Computed values

When dissolved Os in W₂C in P-31m (Δμi ≤ 0 and vacancy E_f ≥ 0 as the only bounds on the rich limits, no limits from other compounds) is calculated with r2SCAN (remark: this method missed its lab check), the equilibrium activation energy Q for diffusion via W vacancies in the W-rich limit, measured from its lowest-energy site is 3.90 eV and the equilibrium Ea for W-vacancy-assisted diffusion from the ground-state site, C-rich is 3.86 eV.